MgHfO3 [R3c]; r²SCAN; LTC in the direction of easiest heat flow at room temperature from the phonon Boltzmann equation at the r2SCAN level: 13.54 W/(m·K); relative increase in r²SCAN κ$_{lat}$ at room temperature on removing phonon-isotope scattering: 0.84 %
BaZnOSe [P6$_3$mc, No. 186]; r²SCAN; LTC in the direction of easiest heat flow at room temperature from the phonon Boltzmann equation at the r2SCAN level: 3.83 W/(m·K); relative increase in r²SCAN κ$_{lat}$ at room temperature on removing phonon-isotope scattering: 1.2 %
Zn$_2$SiTe$_4$ [I$\bar{4}$2m, No. 121]; r²SCAN; LTC in the direction of easiest heat flow at room temperature from the phonon Boltzmann equation at the r2SCAN level: 6.92 W/(m·K); mean κ$_{lat}$ at room temperature with no phonon–isotope scattering (r2SCAN phonon BTE): 5.57 W/(m·K); four-phonon scattering rate of heat-carrying phonons normalized to their total rate at room temperature (Boltzmann equation, r2SCAN functional): 9.0 %; r2SCAN BTE mean free path Λ$_{50}$ at 50% thermal conductivity accumulation at room temperature: 112.9 nm; lattice thermal conductivity along the a axis at room temperature from the Boltzmann transport equation with r2SCAN: 4.70 W/(m·K); r2SCAN lattice thermal conductivity κ$_L$ in the b direction at room temperature from the phonon Boltzmann equation: 4.70 W/(m·K)
BaSiP$_2$ [C2/c, No. 15]; r2SCAN+rVV10; LTC in the direction of easiest heat flow at room temperature from the phonon Boltzmann equation at the r2SCAN level: 1.32 W/(m·K)
Ag$_2$In$_2$TeS$_3$ [C2, No. 5]; r²SCAN; LTC in the direction of easiest heat flow at room temperature from the phonon Boltzmann equation at the r2SCAN level: 0.93 W/(m·K)
Dy$_3$GaO$_6$ [Cmc2$_1$, No. 36]; r²SCAN; LTC in the direction of easiest heat flow at room temperature from the phonon Boltzmann equation at the r2SCAN level: 7.29 W/(m·K); relative increase in r²SCAN κ$_{lat}$ at room temperature on removing phonon-isotope scattering: 0.26 %
BaCaMgP$_2$ [Cmc2$_1$, No. 36], temperature: 300; r²SCAN; LTC in the direction of easiest heat flow at room temperature from the phonon Boltzmann equation at the r2SCAN level: 3.19 W/(m·K); mean κ$_{lat}$ at room temperature with no phonon–isotope scattering (r2SCAN phonon BTE): 2.46 W/(m·K); four-phonon scattering rate of heat-carrying phonons normalized to their total rate at room temperature (Boltzmann equation, r2SCAN functional): 4.2 %; r2SCAN BTE mean free path Λ$_{50}$ at 50% thermal conductivity accumulation at room temperature: 27.1 nm; lattice thermal conductivity along the a axis at room temperature from the Boltzmann transport equation with r2SCAN: 3.19 W/(m·K); r2SCAN lattice thermal conductivity κ$_L$ in the b direction at room temperature from the phonon Boltzmann equation: 1.66 W/(m·K)
dolomite CaMg(CO3)2 [R-3]; r²SCAN; LTC in the direction of easiest heat flow at room temperature from the phonon Boltzmann equation at the r2SCAN level: 7.64 W/(m·K)
Ag$_2$HgSiTe$_4$ [I$\bar{4}$2m, No. 121]; r2SCAN+rVV10; LTC in the direction of easiest heat flow at room temperature from the phonon Boltzmann equation at the r2SCAN level: 0.48 W/(m·K)
Rb$_2$Zn$_3$SiP$_4$ [Ibam, No. 72], temperature: 300; r2SCAN+rVV10; LTC in the direction of easiest heat flow at room temperature from the phonon Boltzmann equation at the r2SCAN level: 3.21 W/(m·K); mean κ$_{lat}$ at room temperature with no phonon–isotope scattering (r2SCAN phonon BTE): 2.58 W/(m·K); four-phonon scattering rate of heat-carrying phonons normalized to their total rate at room temperature (Boltzmann equation, r2SCAN functional): 10.8 %; r2SCAN BTE mean free path Λ$_{50}$ at 50% thermal conductivity accumulation at room temperature: 30.0 nm; lattice thermal conductivity along the a axis at room temperature from the Boltzmann transport equation with r2SCAN: 3.21 W/(m·K); r2SCAN lattice thermal conductivity κ$_L$ in the b direction at room temperature from the phonon Boltzmann equation: 2.89 W/(m·K)
MgSn$_2$O$_5$ [Cmcm, No. 63]; r²SCAN; LTC in the direction of easiest heat flow at room temperature from the phonon Boltzmann equation at the r2SCAN level: 11.69 W/(m·K)
MnTaO$_4$ [P2$_1$/c, No. 14], temperature: 300; r²SCAN (remark: without scattering by spins); LTC in the direction of easiest heat flow at room temperature from the phonon Boltzmann equation at the r2SCAN level: 5.85 W/(m·K); mean κ$_{lat}$ at room temperature with no phonon–isotope scattering (r2SCAN phonon BTE): 5.11 W/(m·K); lattice thermal conductivity along the a axis at room temperature from the Boltzmann transport equation with r2SCAN: 4.70 W/(m·K); r2SCAN lattice thermal conductivity κ$_L$ in the b direction at room temperature from the phonon Boltzmann equation: 4.97 W/(m·K); lattice contribution to the c-axis thermal conductivity at room temperature from Boltzmann transport theory at the r2SCAN level: 5.85 W/(m·K)
spinel ZnSc$_2$S$_4$; r²SCAN; LTC in the direction of easiest heat flow at room temperature from the phonon Boltzmann equation at the r2SCAN level: 9.05 W/(m·K)
chalcopyrite silver indium ditelluride; r2SCAN+rVV10; LTC in the direction of easiest heat flow at room temperature from the phonon Boltzmann equation at the r2SCAN level: 1.65 W/(m·K)
Zn2Al2S5 [C2], temperature: 300; r²SCAN; LTC in the direction of easiest heat flow at room temperature from the phonon Boltzmann equation at the r2SCAN level: 10.14 W/(m·K); mean κ$_{lat}$ at room temperature with no phonon–isotope scattering (r2SCAN phonon BTE): 9.08 W/(m·K); four-phonon scattering rate of heat-carrying phonons normalized to their total rate at room temperature (Boltzmann equation, r2SCAN functional): 6.3 %; r2SCAN BTE mean free path Λ$_{50}$ at 50% thermal conductivity accumulation at room temperature: 209.2 nm; lattice thermal conductivity along the a axis at room temperature from the Boltzmann transport equation with r2SCAN: 10.14 W/(m·K); r2SCAN lattice thermal conductivity κ$_L$ in the b direction at room temperature from the phonon Boltzmann equation: 8.01 W/(m·K)
Zn$_2$GeSiP$_4$ [I$\bar{4}$, No. 82]; r2SCAN+rVV10; LTC in the direction of easiest heat flow at room temperature from the phonon Boltzmann equation at the r2SCAN level: 33.35 W/(m·K)